DFT results

[HSE06 (relaxed in HSE06)] F on O's site in amorphous InGaZnO4, at an O site originally bonded to In at 2.06 Å, Zn at 2.16 Å, In at 2.21 Å, In at 2.24 Å, Fermi level at the conduction band minimum, against ½F2 and ½O2 (remark: a learned potential made the glass; not checked against measurements; one site in one model): defect formation energy, q = +1 = -0.90 eV
[rev-vdW-DF2//r²SCAN+rVV10] fluorinated bixbyite Y2O3(111), with 3.1 F per nm², reaction Y(hfac)3* → Y vacancy + Y(hfac)3(g) at a top Y atom (originally bonded to 3 O and 3 F), 1.94 nm² cell (remark: not checked against measurements; a state may be metastable): etch product desorption energy = 4.99 eV
[r²SCAN+rVV10] LaF₃ (0001) surface, ligand transfer F* + Hacac → acac* + HF, which hands acac to a top La atom (originally bonded to 9 F), lateral cell area of 1.33 nm² (remark: other bonds change too): Bader atomic charge of the reacting lanthanum atom in the transition-state structure = 2.38 e, Bader atomic charge of the reacting fluorine atom in the transition-state structure = -0.78 e, Bader atomic charge of the reacting hydrogen atom in the transition-state structure = 0.75 e
[HSE06 on r²SCAN geometries] Si (space group Fd-3m), under [100] uniaxial tensile stress (remark: on a coarse k-mesh that may miss the band edges): band-gap energy at the highest point of the r2SCAN stress–strain curve = 0.00 eV
[optB88-vdW//rev-vdW-DF2] elementary step AlHCl₂* + * → AlCl₂* + H* on θ-CuAl₂(001) with Al termination (remark: this method puts whole depositions too far uphill): ΔE of reaction with adsorbates at infinite separation = 0.07 eV
[r²SCAN-D4//ωB97X-D3(BJ)] the gas-phase dissociative electron attachment e⁻ + C2F4 → C2F3 + F⁻, parent molecule: tetrafluoroethylene (remark: not checked against measurements): Eth (thermochemical, 0 K) = 2.02 eV
[transition-state theory on r²SCAN+rVV10] clean tungsten (110) surface, reaction Mo(NtBu)2(NMe2)2 → Mo(NtBu)2(NMe2)* + NMe2* (Mo(NtBu)2(NMe2)2 = bis(tert-butylimido)bis(dimethylamido)molybdenum) at a full inhibitor layer of butanal (bound by butanal → C4H7O* + ½ H2; 4.0 per nm²), 1.48 nm² supercell, gas pressure 10 Pa (remark: not checked against measurements; a structure isn't fully relaxed; from a constrained structure, not a true saddle; the final products' energy is unknown; the inhibitors move aside, over an unknown barrier; with estimated vibrations): common logarithm of the net per-site reaction rate in s⁻¹ at 150 °C, competition from other reactions ignored = -53.0, common logarithm of the net per-site reaction rate in s⁻¹ at 250 °C, competition from other reactions ignored = -44.1, common logarithm of the net per-site reaction rate in s⁻¹ at 350 °C, competition from other reactions ignored = -38.1
[LAK on r²SCAN geometries] 3C-SiC (F-43m) with Sb on 0.926% of the C sites (4.5×10²⁰ cm⁻³), periodic array of neutral dopants, at the undoped r2SCAN lattice, no spin-orbit coupling (remark: not checked against measurements): conduction band edge shift ΔEc on doping (lowest split level) = -0.229 eV, unfolding weight of the lowest-energy CBM sublevel = 32 %, doping-induced energy shift of the second level from the bottom of the split CB edge manifold = 0.007 eV, spectral weight carried by the second-lowest level arising from the conduction-band-edge splitting = 66 %
[HSE06 ΔSCF on r²SCAN+rVV10 geometries] Si₃N₄(0001) (β phase, NH₂: 6.0 nm⁻², NH: 6.0 nm⁻²), surface N atom (bonded to 2 H and Si, and to Zn of the adsorbate; level with the adsorbate-free surface's top heavy atom) beside intact adsorbed ZnEt2, adsorbed at a surface density of 0.67 × 10¹⁴ per cm² (remark: its lab check passed, but had no case like this): BE(N 1s) relative to E_vac of the surface prior to adsorption (single-line experimental calibration) = 402.39 eV, N 1s chemical shift referenced to the substrate's own N 1s line = 1.96 eV
[ωB97M-V//ωB97X-D3(BJ)] reaction PO(OH)(g) + e⁻ → P(OH)⁺(g) + O(g) + 2e⁻ (remark: not checked against measurements): Eth (thermochemical, 0 K) = 15.49 eV
[HSE06 hybrid DFT] NaTl (space group Fd-3m), r2SCAN structure (remark: the lattice has imaginary phonons at 295 K in one or more functionals): resistivity–mean free path product, constant-λ approximation = 25.4 ×10⁻¹⁶ Ω m²
[rev-vdW-DF2] bare Ru(0001) substrate, ordered monolayer of the thiol C6H6S (R-SH → RS* + ½ H2, R = phenyl), grafting density 3.17 molecules/nm², 1 per simulation cell (remark: not checked against measurements): ΔE_rxn per molecule (vs uncoated surface + gas, negative if favourable) = -2.75 eV, area-normalized reaction energy with respect to the uncoated substrate and the vapor (negative values favorable) = -8.7 eV/nm², WF of the uncoated surface = 5.35 eV
[rev-vdW-DF2//r²SCAN+rVV10] LiF(100), reaction Li* + F* + Si(CH3)3(OCH3)(g) → Li vacancy + Li(OCH3)(g) + SiF(CH3)3(g) at a top Li atom (originally bonded to 5 F), 1.18 nm² cell (remark: r2SCAN+rVV10 missed its lab check on which materials etch): overall reaction energy per removed atom = 3.99 eV
[ωB97M-V//ωB97X-D3(BJ)] gas-phase dissociation Mo(NtBu)H2⁻ → Mo(NtBu)H + H⁻ (remark: not checked against measurements): D(0 K) = 3.16 eV
[HISS] beta-Ga₂O₃ (space group C2/m), V_Ga, Ga site surrounded by 4 O atoms averaging 1.84 Å away, m_tot(q = +1) = 2 μB, m_tot(q = 0) = 1 μB (remark: the same atoms are lower as another defect; one charge is never the lowest (negative U); such values missed their lab check): Eem for electron capture at q = +1 (vertical, if radiative) = 1.51 eV, optical ionization energy (vertical) for electron detrapping from charge 0 = 4.49 eV
[HSE06 hybrid DFT] wurtzite OZn (space group P6₃mc), Sn_Zn, charge-state-specific ground-state geometry (remark: not checked against measurements): shift of the defect formation energy on -1.5% hydrostatic volume change, q = +2, Fermi level pinned at the valence band maximum = 164 meV, shift of the defect formation energy on +1.5% hydrostatic volume change, q = +2, Fermi level pinned at the valence band maximum = -163 meV, strain-induced shift in formation energy under -2% in-plane biaxial strain on (001), q = +2, EF = E_VBM = 321 meV, strain-induced shift in formation energy under +2% in-plane biaxial strain on (001), q = +2, EF = E_VBM = -351 meV, formation energy relative to the unstrained crystal at -1% strain under [100] uniaxial stress, charge +2, Fermi energy at the valence band edge = 80 meV, formation energy relative to the unstrained crystal at +1% strain under [100] uniaxial stress, charge +2, Fermi energy at the valence band edge = -16 meV
[DFT (PBEsol)] polar orthorhombic ZrO₂ (space group Pca2_1) with compensating V_O on 3.12% of O sites and Al on 12.5% of cation sites, the dopants filling adjacent cation planes normal to the b axis in turn, no applied stress or strain, modeled with a Zr₂₈Al₄O₆₂ cell (remark: not checked against measurements; the polar phase is strongly distorted): mean high-frequency relative permittivity = 5.23
[r²SCAN + Boltzmann transport] epsilon-InNi (space group P6/mmm) (remark: this method missed its lab check): ρa(373 K), phonon-limited = 31.6 μΩ cm, ρc(373 K), phonon-limited = 4.45 μΩ cm, orientationally averaged phonon-limited resistivity at 373 K = 10.4 μΩ cm
[ωB97M(2)//PBE0-D3(BJ)] gas-phase reaction SnCl3(SH) → SnCl3 + SH (remark: not checked against measurements): BDE at 298 K = 287.0 kJ mol⁻¹
[r²SCAN on r²SCAN+rVV10 geometries] adsorbate-free Cu(111), surface Cu atom (bonded to 9 Cu, and to N of the adsorbate; 0.1 Å above the adsorbate-free surface's top heavy atom; one of 3 alike) beside intact adsorbed NH, adsorbed at a surface density of 1.14 × 10¹⁴ per cm²: ground-state QTAIM charge of Cu = 0.21 e, q_Bader(Cu) with the core hole (hole charge included) = 0.69 e
[optB88-vdW//rev-vdW-DF2] adsorbed CH₂CH on Si-terminated Mo₃Si(110) (remark: the same calculation in rev-vdW-DF2 missed its lab check): ΔE_form (ref. CH₄(g) and H₂(g)) = 1.78 eV
[harmonic transition-state theory on rev-vdW-DF2] the reaction Rh(CH3C(O)CHC(CH2)O)(CO)2* → Rh(CO)2* + CH3C(O)CHC(CH2)O* on Si-terminated MnP-type RhSi(011) (axes b < a < c) (remark: this method missed its lab check on barriers; only an estimate, as no saddle converged): decadic logarithm of the forward rate coefficient in s⁻¹ at 200 °C = 12.1, decadic logarithm of the forward rate coefficient in s⁻¹ at 300 °C = 12.2, decadic logarithm of the forward rate coefficient in s⁻¹ at 400 °C = 12.3, log10 of the reverse rate constant in s⁻¹ at 300 °C, per site at unit coverages = 2.9
[PBEsol (partly with r²SCAN force constants) + T-matrix and Boltzmann transport] cubic AsIn (space group F-43m), C_As, charge state -1, free-carrier scattering neglected (remark: the same calculation in r2SCAN missed its lab check on dopants that give free carriers; the defect's scattering is probably a little low; the host's gap nearly or wholly closes in this functional): lattice contribution to the thermal conductivity at 300 K with 1 × 10¹⁷ defects per cm³ = 20.8 W/mK, lattice thermal conductivity at 300 K for a defect concentration of 1 × 10¹⁸ cm⁻³ = 20.7 W/mK, phonon thermal conductivity at 300 K and a defect density of 1 × 10¹⁹ cm⁻³ = 19.9 W/mK, 300 K lattice thermal conductivity at a defect density of 1E20 cm-3 = 15.4 W/mK, lattice part of the thermal conductivity at 300 K with 1 × 10²¹ defects per cm³ = 8.05 W/mK
[ωB97M-V//ωB97X-D3(BJ)] dissociative (e,2e) reaction of gas-phase TiH₃Cl leading to atomic H and rearranged TiH₂Cl⁺ (remark: not checked against measurements; unsure, as CCSD(T) disagrees): Eth (thermochemical, 0 K) = 9.61 eV